First-principles data

clean (111) facet of Cu, reaction Ru(EtCp)2 → C14H17Ru* + H* (by C-H scission; Ru(EtCp)2 = bis(ethylcyclopentadienyl)ruthenium) at a full inhibitor layer of 2,2,6,6-tetramethyl-3,5-heptanedione (enol) (bound by Hthd → C11H19O2* + ½ H2; 1.3 per nm²), less one molecule per cell,, in-plane cell area 1.48 nm² by rev-vdW-DF2//r2SCAN+rVV10 (remark: not checked against measurements; no path to this product was searched; the inhibitors move aside, over an unknown barrier) → final-state energy with products adsorbed, relative to reactants at infinite separation -0.55 eV
Al(CH3O)Cl_ads → Al(CH3O)_ads + Cl_ads on aluminum-terminated Al3Ta(110) by rev-vdW-DF2 (remark: this method puts whole depositions too far uphill) → reaction energy at infinite separation of the adsorbed species 0.76 eV
NH2/NH-terminated amorphous Si3N4 (4.3 NH2/nm², 4.3 NH/nm²), reaction [C2H3O2]* + MoO2Cl2 → Cl* + [C2H3O2]MoO2Cl at a full inhibitor layer of acetic acid (bound by AcOH + NH2* → C2H3O2* + NH3; 4.3 per nm²), in-plane cell area 1.16 nm² by optB88-vdW//r2SCAN+rVV10 (remark: not checked against measurements; its edge-sharing tetrahedra may be unusually reactive; one patch of a glass that a learned potential made; the slab has a lower form) → overall reaction energy, separated reactants to separated products 0.47 eV
reaction Ru(Me-amd)(CO)2* → Ru(CO)2* + Me-amd* on Al-terminated RuAl(100), Me-amd: N,N'-dimethylacetamidinate by rev-vdW-DF2 (remark: this method puts whole depositions too far uphill) → reaction energy at infinite separation of the adsorbed species -0.67 eV
monoclinic ZrO2(-111), hydroxylated (4.5 bridging OH per nm²), reaction [C4H10O3P]H* + MoCl5 → [C4H10O3P]MoCl4* + HCl at a full inhibitor layer of butylphosphonic acid (bound by BuPO3H2 + OH* → PC4H10O3* + H2O; 4.5 per nm²), less one molecule per cell,, in-plane cell area 1.33 nm² by HSE06-D3(BJ)//r2SCAN+rVV10 (remark: not checked against measurements; a chelated product may be lower; the reference layer relaxed to a lower form; the separated products may be too high) → overall reaction energy, separated reactants to separated products -0.19 eV
clean (110) facet of Mo, reaction MoO2Cl2 → MoO2Cl2* (between the inhibitors) at a full inhibitor layer of pivalic acid (bound by tBuCOOH → C5H9O* + O* + ½ H2; 2.6 per nm²), in-plane cell area 1.54 nm² by rev-vdW-DF2//r2SCAN+rVV10 (remark: not checked against measurements; the inhibitors move aside, over an unknown barrier) → final-state energy with products adsorbed, relative to reactants at infinite separation -1.92 eV
the reaction cyclo[CH2CH2CH2CHCH]* → cyclo[CH2CH2CHCHCH]* + H* on Si-terminated Mo3Si(110) by optB88-vdW//rev-vdW-DF2 (remark: not checked against measurements) → reaction energy at infinite separation of the adsorbed species 0.32 eV
a-InGaZnO4 surface, OH coverage 6.9 nm⁻², reaction O-H* + O-Hf(NMe2)3* → (O)2Hf(NMe2)2* + HNMe2 (later ligand exchange; following O-H* + Hf(NMe2)4 → O-Hf(NMe2)3* + HNMe2; the grafted Hf is bonded to one O and one OH of the surface), in-plane supercell area 1.16 nm² by RPBE//r2SCAN+rVV10 (remark: not checked against measurements; may be largely strain; one patch of a glass that a learned potential made; other bonds change too) → energy change of reaction, final state = separated products -0.73 eV, pre-desorption reaction energy (to adsorbed products) -0.94 eV, ΔE_des of the gaseous product 0.20 eV
conversion of adsorbed RhCl(PF3)2 and adsorbed aluminum into adsorbed Rh(PF3)2 and adsorbed AlCl on Rh(111) by rev-vdW-DF2 (remark: this method puts whole depositions too far uphill) → reaction energy at infinite separation of the adsorbed species -0.57 eV
amorphous SiO2 with 4.1×10¹⁴ OH/cm², reaction OH* + PhSH → SPh* + H2O (PhSH = benzenethiol), in-plane cell area 1.45 nm² by r2SCAN+rVV10 (remark: not checked against measurements; one patch of a glass that a learned potential made; the slab has a lower form) → final-state energy with products adsorbed, relative to reactants at infinite separation -0.06 eV, overall reaction energy, separated reactants to separated products 0.26 eV, gaseous product desorption energy 0.32 eV
reaction Ru(EtCp)(dmpd)* + O* → Ru(CH3C(CH2)CC(CH2)CH3)(EtCp)* + OH* on Ru(10-11), dmpd: 2,4-dimethylpentadienyl by RPBE//rev-vdW-DF2 (remark: this method puts whole depositions too far uphill) → reaction energy at infinite separation of the adsorbed species -1.73 eV
Si(100)(2×1)-H, one H atop each dimer atom, etch step F2(g) → F (on a further Si and a further Si) + F (on a further Si), with the surface's Si-Si parted (the first reaction of F2 near the Si-Ge back bond of (*Ge)2(*SiH)SiH; Ge in place of two of the site's Si neighbours), 1.18 nm² slab cell by rev-vdW-DF2//r2SCAN+rVV10 (remark: not checked against measurements) → reaction energy relative to the separated reactants -5.41 eV
amorphous Al2O3 with 7.2×10¹⁴ OH/cm², reaction C4H10O3P* + H* → C4H10 + HO3P* at a full inhibitor layer of butylphosphonic acid (bound by BuPO3H2 + OH* → PC4H10O3* + H2O; 5.4 per nm²), in-plane cell area 1.11 nm² by optB88-vdW//r2SCAN+rVV10 (remark: r2SCAN+rVV10 missed its lab check on layers' densities and losses; one patch of a glass that a learned potential made; other bonds change too; the slab has a lower form) → reaction energy with products adsorbed -1.15 eV, overall reaction energy to the desorbed, non-interacting products -0.85 eV, gaseous product desorption energy 0.30 eV
the reaction SiH2CH2CHCH2* → SiHCH2CHCH2* + H* on Si-terminated NiSi2(111) by RPBE//rev-vdW-DF2 (remark: not checked against measurements) → reaction energy at infinite separation of the adsorbed species -0.18 eV
SiIN(CH3)2* → N(CH3)2* + SiI* on Si-terminated tetragonal WSi2(112) by optB88-vdW//rev-vdW-DF2 (remark: not checked against measurements) → reaction energy at infinite separation of the adsorbed species -0.09 eV
amorphous Si2N2O slab bearing NH2 (1.7 nm⁻²), OH (3.4 nm⁻²) and NH (3.4 nm⁻²), reaction O-H* + Ru(tmm)(CO)3 → O-Ru(CO)3(tmm·H)* (Ru(tmm)(CO)3 = tricarbonyl(trimethylenemethane)ruthenium), in-plane cell area 1.18 nm² by r2SCAN+rVV10 (remark: not checked against measurements; its edge-sharing tetrahedra may be unusually reactive; one patch of a glass that a learned potential made; the slab has a lower form) → final-state energy with products adsorbed, relative to reactants at infinite separation -0.57 eV
amorphous HfO2 with 6.7×10¹⁴ OH/cm², reaction O-H* + HfCl4 → O-HfCl3* + HCl, in-plane cell area 1.19 nm² by optB88-vdW//r2SCAN+rVV10 (remark: not checked against measurements; one patch of a glass that a learned potential made) → final-state energy with products adsorbed, relative to reactants at infinite separation -1.61 eV, overall reaction energy, separated reactants to separated products -1.35 eV, gaseous product desorption energy 0.26 eV
Ti(NH)Cl3* → Ti(HCl)NCl2* on N/Ti-terminated TiN(100) by r2SCAN+rVV10//rev-vdW-DF2 (remark: this method puts whole depositions too far uphill; a bond is so stretched that an adsorbate may be little more than its pieces) → reaction energy at infinite separation of the adsorbed species 2.46 eV
a-Zn2SiO4, reaction Si-O + HF → Si-F + H-O of one molecule with one Si-O bond, one site chosen for a low-lying TS, bond length 1.6 Å, attacked Si neighbors: 4 O, leaving O neighbors: 1 Si + 1 Zn, Si–O–Zn angle: 109° by r2SCAN on r2SCAN+rVV10 geometries (remark: the same calculation in r2SCAN+rVV10 missed its lab check on reaction energies; a learned potential made the glass; other bonds change too; the search is unsure in glasses with a metal) → ΔEr with respect to the isolated gas molecule and the empty glass host (exothermic if < 0) -0.90 eV
Ir(111) with a terrace Cl density of 1.0 per nm², etch step *IrCl3 + *Cl → IrCl4(g) (the Ir is an adatom, and takes Cl from the terrace), 1.02 nm² slab cell by r2SCAN+rVV10 (remark: not checked against measurements; the open-shell product is less sure) → reaction energy with the separated products as the final state 5.09 eV, energy change on desorption of the gaseous product 5.18 eV
elementary step *CH3CH2CH2 → *CH3CH2CH + *H on the Si/Ti-terminated (131) facet of TiSi2 (C54 structure, a < b < c) by RPBE//rev-vdW-DF2 (remark: not checked against measurements) → reaction energy at infinite separation of the adsorbed species 0.12 eV
reaction dmap* → CH3N(CH3)CH2C(CH3)O* + H* on Al-terminated θ-CuAl2(001), dmap: 1-dimethylamino-2-propoxide by rev-vdW-DF2 (remark: not checked against measurements) → reaction energy at infinite separation of the adsorbed species 0.34 eV
the reaction SiCl3N(CH3)2* → SiCl2N(CH3)2* + Cl* on Ni-terminated δ-Ni2Si(100) (axes b < a < c) by rev-vdW-DF2 (remark: not checked against measurements) → reaction energy at infinite separation of the adsorbed species -1.01 eV
reaction Rh(Me-amd)* → Rh(CH3NC(CH2)NCH3)* + H* on Si-terminated MnP-type RhSi(011) (axes b < a < c), Me-amd: N,N'-dimethylacetamidinate by RPBE//rev-vdW-DF2 (remark: this method puts whole depositions too far uphill) → reaction energy at infinite separation of the adsorbed species 0.47 eV
the reaction CH3N(CH2)CH3* + O* → CH3N(CH)CH3* + OH* on W(110) by rev-vdW-DF2 (remark: not checked against measurements) → reaction energy at infinite separation of the adsorbed species 0.79 eV
bond scission of adsorbed CH2NHCHC that gives CHNHCHC* and H* on nickel (111) by RPBE//rev-vdW-DF2 (remark: not checked against measurements) → reaction energy at infinite separation of the adsorbed species -0.07 eV
reaction Ir(CH3C(O)CHC(CH2)O)* → Ir* + CH3C(O)CHC(CH2)O* on Si-terminated IrSi(011) (axes b < a < c) by RPBE//rev-vdW-DF2 (remark: this method puts whole depositions too far uphill) → reaction energy at infinite separation of the adsorbed species 0.21 eV
bond scission in CH3CC* to give CH3C* and a carbon adatom on the Al-terminated (110) facet of γ-TiAl by r2SCAN+rVV10//rev-vdW-DF2 (remark: not checked against measurements; the slab's lower magnetic state isn't used) → reaction energy at infinite separation of the adsorbed species 0.01 eV
decomposition of chemisorbed or physisorbed AlCl2F to surface-bound AlCl2 and F on Al/Co-terminated CoAl(110) by optB88-vdW//rev-vdW-DF2 (remark: this method puts whole depositions too far uphill) → reaction energy at infinite separation of the adsorbed species 0.63 eV
borophosphosilicate glass with three B and two P to 14 Si (modelled as Si28B6P4O75), reaction Si-O + H2O → Si-OH + H-O of one molecule with one Si-O bond, at one 1.66 Å bond picked for a low transition state, with the attacked Si bonded to 4 O, and the leaving O to 1 P and 1 Si at an angle of 123° to the bond by r2SCAN on r2SCAN+rVV10 geometries (remark: the same calculation in r2SCAN+rVV10 missed its lab check on reaction energies; the glass is a bond-switching model; other bonds change too; the molecule splits at another bond first) → ΔEr with respect to the isolated gas molecule and the empty glass host (exothermic if < 0) -0.22 eV
dissociation of adsorbed Al(CH3)Br2 into adsorbed AlBr2 and CH3 on the Al-terminated Al3Ti(110) surface by RPBE//rev-vdW-DF2 (remark: this method puts whole depositions too far uphill) → reaction energy at infinite separation of the adsorbed species 0.22 eV
elementary step CH3N* + * → CH2N* + H* on tetragonal MoSi2(112) with Si termination by rev-vdW-DF2 (remark: not checked against measurements) → reaction energy at infinite separation of the adsorbed species 0.27 eV